formula, system, theory, remark, log10 of the rate constant of the reaction from the adsorbed state in s⁻¹ (250 °C)
a-SiO2 (4.1 OH/nm²), "reaction Mo(CO)6 → Mo(CO)5* + CO at a full inhibitor layer of butyltrihydroxysilane (bound by Si(nBu)(OH)3 + H* → SiC4H11O2* + H2O; 2.8 per nm²), 1.45 nm² cell, gas at 10 Pa", transition-state theory on optB88-vdW//r2SCAN+rVV10, "not checked against measurements; from a constrained structure, not a true saddle; one patch of a glass that a learned potential made; the slab has a lower form; with estimated vibrations", -5.7